Simulation summary

| formula | system | functional | remark | average F–C ICOHP of added F bonded to 1 C [eV] | mean F-C bond order (ICOBI) for added F bonded to 1 C |
|---|---|---|---|---|---|
| 4H-SiC(000-1):H (1 ML H on the top C layer) after substitution of 1.0 H nm⁻² by F | lateral cell area of 0.98 nm² | r²SCAN+rVV10 | from a provisional projection; on the hexagonally stacked one of this polytype's two terraces | -9.25 | 0.81 |